1. solid Sn(C5H4NSe)2(Me)2 (C5H4NSe has SMILES [Se-]c1ccccn1), molecular crystal, space group Pna21, 8 formula units per primitive cell: PBE0-D4//rev-vdW-DF2 (remark: the same calculation in rev-vdW-DF2 missed its lab check on differences between like compounds) static sublimation energy (no vibrations) 132.4 kJ/mol, sublimation enthalpy at 298 K (estimated as the static energy minus 2RT) 127.4 kJ/mol, D4 dispersion part of the static sublimation energy 136.2 kJ/mol
2. Si [Fd-3m, no. 227], As_Si at the extrinsic Frank partial, Burgers vector 1/3⟨111⟩, line along ⟨110⟩, fault plane (111), core structure: 5/7 ring, with every atom fourfold, one defect per 15.4 Å of line: HSE06 on r2SCAN geometries (remark: the same calculation in r2SCAN missed its lab check) binding energy to the dislocation (positive if they attract, Fermi level 0.19 eV above the valence band) 0.33 eV, binding energy to the dislocation (positive if they attract, Fermi level 0.8 eV above the valence band) 0.33 eV
3. Mo(110) with one threefold-site O atom per two top-layer Mo atoms (2×1 periodicity), Br atom (bonded to Hf, and to 2 Mo of the surface; one of 2 alike) of intact adsorbed HfBr4, at a coverage of 0.89/nm²: r2SCAN on r2SCAN+rVV10 geometries (remark: partly dissociated, with a bond stretched by over 18%) Bader charge of Br (ground state) -0.53 e, Bader charge of Br (with the core hole, counting its charge) 0.01 e, adsorbate's gain of Bader electrons with the core hole (which overstates the charge transfer) 0.55, range of the initial-state Br 3d5/2 shifts over the like atoms (highest less lowest) 0.25 eV
4. the reaction SiF2CH3* → CH3* + SiF2* on Si-terminated Mo3Si(110): harmonic transition-state theory on rev-vdW-DF2 (remark: this method missed its lab check on barriers) log10 of the forward rate constant in s⁻¹ (200 °C) 4.9, log10 of the forward rate constant in s⁻¹ (300 °C) 6.2, log10 of the forward rate constant in s⁻¹ (400 °C) 7.1, log10 of the backward rate constant in s⁻¹ (300 °C, per site at unit coverages) 6.8
5. TiSi₂(001) (Strukturbericht C54, clean surface), Al atom (bonded to 2 C and Cl, and to Si and Ti of the surface) of intact adsorbed AlMe2Cl, at a coverage of 0.64/nm²: RPBE ΔSCF on r2SCAN+rVV10 geometries (remark: not checked against measurements; the thin slab distorts; the surface is metastable, as it has a lower form; at best metastable, as a reacted form is lower) core-level Al 2p3/2 binding-energy shift (relative to Al bonded to 2 C and Cl in gaseous AlMe2Cl, after adding the adsorbate-free surface's work function) -3.31 eV
6. Cu [Fm-3m], free-standing 0.62 nm thick (111) film, 3 atomic layers: PBEsol on rescaled r2SCAN geometries density of states at the Fermi level 0.366 states/(eV atom)
7. H/Ge(001)-(2×1), H-covered everywhere but the reaction site, reaction Si4H10(g) → Si2H5* + Si2H5* (dissociative adsorption) at the two atoms of one dimer (bare Ge and bare Ge), in-plane supercell area 2.56 nm²: r2SCAN+rVV10 length of the new Si-Ge bond in the product (shorter of two) 2.38 Å, length of the new Si-Ge bond in the product (longer of two) 2.39 Å
8. amorphous oxide with a metal composition of In:Ga:Zn = 2:2:1, Ga atom (bonded to 4 O; 3.11 Å from the defect) at interstitial H (charge -1; as a hydroxyl; nearest metals In at 2.6 Å, In at 2.8 Å, In at 2.9 Å, Ga at 3.0 Å and In at 3.1 Å): DFT-r2SCAN (remark: not checked against measurements; a learned potential made the glass; the structure isn't a minimum in HSE06; metals trap two of the electrons, and in HSE06 such forms are almost never as stable as charge +1; includes a lasting rearrangement of the glass; without the cell's charged background, about 0.2 eV higher per unit of positive charge; with the core hole its sign may differ) initial-state Ga 1s binding-energy shift (relative to its element's mean in the defect-free film) -0.24 eV, initial-state Ga 1s binding-energy shift (relative to the same atom without the defect) -0.01 eV
9. a-Si₃N₄ slab terminated by NH₂ (4.3 nm⁻²) and NH (4.3 nm⁻²), WCl5 adsorbed on a full inhibitor layer of acetylacetone (enol) (bound by Hacac + NH2* → C5H7O2* + NH3; 3.4 per nm²), less one molecule per cell,, in-plane cell area 1.16 nm²: optB88-vdW//r2SCAN+rVV10 (remark: not checked against measurements; one patch of a glass that a learned potential made; the slab has a lower form) molecular adsorption energy (negative if bound) -1.88 eV
10. clean amorphous InGaZnO₄ surface, Cl atom (bonded to Si; Cl-Si 2.19 Å) of intact adsorbed Si2Cl6, at a coverage of 0.86/nm²: HSE06 ΔSCF on r2SCAN+rVV10 geometries (remark: its lab check passed, but had no case like this; one small patch, and a learned potential made the glass; at best metastable, as a reacted form is lower) core-level Cl 2p3/2 binding energy (from the vacuum level of the adsorbate-free surface, calibrated to one measured line) 204.51 eV
11. Pca2₁ HfO₂ with 12.5% Er on cation sites, compensated by vacancies on 3.12% of O sites, zero pressure, one Hf₂₈Er₄O₆₂ SQS: r2SCAN+rVV10 (remark: not checked against measurements) Hill bulk modulus 214 GPa, Hill shear modulus 94 GPa
12. amorphous In-Zn oxide (In:Zn = 1:3), O atom (bonded to 1 In and 2 Zn; 3.35 Å from the defect) at an O vacancy (charge 0; the missing O was bonded to 1 In and 3 Zn; nearest metals Zn at 1.7 Å, In at 1.9 Å, Zn at 1.9 Å, Zn at 2.2 Å and Zn at 3.0 Å): HSE06 on r2SCAN geometries (remark: such values missed their lab check; a learned potential made the glass; it may ionize in a larger cell) quadrupole coupling C_Q of ¹⁷O 5.40 MHz
13. a free-standing (111) film of 8 cation layers cut from polar orthorhombic (Pca21) Hf0.5Zr0.5O2, polar axis c, Hf and Zr in alternate planes, bare: r2SCAN on r2SCAN+rVV10 geometries (remark: not checked against measurements; includes the effect of the field from its faces' net charge) excess energy per surface area (mean of both faces, relative to the crystal) 1.500 J/m², energy relative to the bulk monoclinic (P21/c) phase 320.2 meV per cation
14. the gas-phase reaction Al(CH3CH(CH2)CH3)3 → AlH(CH3CH(CH2)CH3)2 + CH3C(CH2)CH3: optB88-vdW//PBE0-D3(BJ) (remark: the same calculation in ωB97M-V missed its lab check) reaction enthalpy at 298 K 95.2 kJ/mol
15. (Y,Ge):Hf₀.₅Zr₀.₅O₂, tetragonal P42/nmc, 6.25% Y plus 3.12% Ge cation-site substitution with compensating vacancies on 1.56% of O sites, zero pressure, one Zr₁₅Hf₁₄Y₂GeO₆₃ SQS: DFT-PBEsol (remark: the same calculation in r2SCAN+rVV10 missed its lab check) mean static permittivity (at fixed strain) 37.3, lowest principal static permittivity (at fixed strain) 22.3, middle principal static permittivity (at fixed strain) 42.1, highest principal static permittivity (at fixed strain) 47.3
16. amorphous oxide with a metal composition of In:Ga:Zn = 2:1:1, Ga atom (neighbours O at 1.83, 1.87, 1.87 and 1.92 Å; nearest metal In at 2.94 Å; 2.84 Å from the defect) at an O vacancy holding two H (charge +1; as two H on metals; the missing O was bonded to 1 In, 1 Ga and 1 Zn; nearest metals Zn at 1.7 Å, Ga at 2.0 Å, In at 2.3 Å, Ga at 2.8 Å and Zn at 3.6 Å): HSE06 on r2SCAN geometries (remark: a learned potential made the glass; the structure isn't a minimum in HSE06; this method's Ga and In couplings were 30 to 70% too small in two measured radicals; the isotropic part lacks core polarization; this form is never the stable one in HSE06) isotropic ⁶⁹Ga hyperfine coupling -25.9 MHz, principal ⁶⁹Ga hyperfine value (smallest in size) -25.4 MHz, principal ⁶⁹Ga hyperfine value (middle in size) -26.0 MHz, principal ⁶⁹Ga hyperfine value (largest in size) -26.3 MHz
17. free-standing ML h-BN containing the Sn_B–H adatom complex: rev-vdW-DF2 (remark: depends on the cell's size; not checked against measurements) binding energy (positive if they attract) (between neutral defects) 4.11 eV
18. amorphous HfO2 with 6.7 OH per nm², reaction Ru(tmm)(CO)3 → Ru(tmm)(CO)2* + CO (Ru(tmm)(CO)3 = tricarbonyl(trimethylenemethane)ruthenium) at a full inhibitor layer of aniline (bound by aniline + OH* → C6H6N* + H2O; 4.2 per nm²), less one molecule per cell,, 1.19 nm² cell, gas at 10 Pa: transition-state theory on HSE06-D3(BJ)//r2SCAN+rVV10 (remark: not checked against measurements; from a constrained structure, not a true saddle; one patch of a glass that a learned potential made; with estimated vibrations) Arrhenius activation energy of the reaction from the adsorbed state (250 °C) 2.47 eV, log10 of the rate constant of the reaction from the adsorbed state in s⁻¹ (250 °C) -10.6, log10 of the reaction probability per collision (250 °C) -24.1
19. (Ca, Ti)-codoped w-GaN with Ca on 16.7% and Ti on 16.7% of cation sites, stress-free, Ga₃₂Ca₈Ti₈N₄₈ SQS supercell, one configuration, monodomain: DFT-HSE06 (remark: not checked against measurements) piezoelectric constant e33 1.00 C/m², piezoelectric constant e31 -0.46 C/m², piezoelectric constant e15 -0.24 C/m², piezoelectric constant e31,f of a clamped film -0.90 C/m²
20. Al₂O₃ (amorphous, 7.2 surface F per nm²), Ti atom (bonded to 4 Cl, and to O of the surface) of intact adsorbed TiCl4, at a coverage of 0.90/nm²: HSE06 ΔSCF on r2SCAN+rVV10 geometries (remark: its lab check passed, but had no case like this; one small patch, and a learned potential made the glass; the surface is metastable, as it has a lower form; partly dissociated, with a bond stretched by over 18%; its calibration, in a metal, may not carry over; a bond of the surface opens; less sure, as electrons probably drifted into a level that the hole pulls down; less sure for a transition metal in a compound) core-level Ti 2p3/2 binding energy (from the vacuum level of the adsorbate-free surface, calibrated to one measured line) 464.34 eV
21. amorphous oxide with a metal composition of In:Ga:Zn = 2:1:2, 14 Ga atoms, pristine, quenched model 3: DFT-r2SCAN (remark: such values missed their lab check; a learned potential made the glass) mean size of the quadrupole coupling C_Q of ⁷¹Ga (over all) 15.9 MHz, mean size of the quadrupole coupling C_Q of ⁷¹Ga (over the 10 bonded to 4 O) 17.7 MHz, mean size of the quadrupole coupling C_Q of ⁷¹Ga (over the 4 bonded to 5 O) 11.6 MHz
22. Al/Rh-terminated RhAl(110) with adsorbed RhF₃: optB88-vdW//rev-vdW-DF2 (remark: the same calculation in rev-vdW-DF2 missed its lab check on binding energies; some starts fell apart, so it may be short-lived) harmonic free energy of adsorption at 10 Pa (200 °C) -3.65 eV, harmonic free energy of adsorption at 10 Pa (300 °C) -3.36 eV, harmonic free energy of adsorption at 10 Pa (400 °C) -3.08 eV
23. 2H-WSe₂ [P6₃/mmc, no. 194], complex of H at an interstitial site and P incorporated on the Se sublattice, 2H polytype, at the measured lattice, charge 0, C3v symmetry, local vibrational mode: the highest of 4, mainly a stretch of P-H: DFT-PBEsol harmonic wavenumber 2302 cm-1
24. the aqueous oxidation of the Si-Si bond of SiH(SiH3)2-SiH3 (a cluster model of silicon) by H2O2 with NH3, 3 further explicit waters, etchant at 1 mol/L, its parts already together, multistep oxidation: PBE0-D3(BJ)/SMD//B3LYP-D4 (remark: this method missed its lab check) Gibbs energy of the reactant complex relative to the separated reactants (25 °C) 28.7 kJ/mol, Gibbs energy of the first transition state relative to the separated reactants (Si-O forms, 25 °C) 55.0 kJ/mol, Gibbs energy of the intermediate relative to the separated reactants (with the bond whole, 25 °C) 45.0 kJ/mol, Gibbs energy of the second transition state relative to the separated reactants (Si-O forms, Si-Si breaks, O-O breaks and H transfer, 25 °C) 77.0 kJ/mol, Gibbs energy of the product complex relative to the separated reactants (25 °C) -433.6 kJ/mol